{"compound": "Ca1 N1 Na1", "space_group": "F-43m", "method": "HSE06 hybrid DFT", "calculated Eg (direct) [eV]": 2.61}
{"compound": "Ni2ZrS4", "space_group": "C2/m", "method": "r²SCAN+rVV10", "E_f [eV atom⁻¹]": -0.99}